Computed values

When a Bi_Ge-C_Ge pair in diamond-cubic Ge [#227] (at the measured lattice, charge 0, spin 1/2, about C3v symmetry) is calculated with r2SCAN on HSE06 geometries, the net spin on all the Bi atoms is 0.05 electrons, the net spin on all the C atoms is 0.35 electrons and the net spin on all the Ge atoms is 0.60 electrons.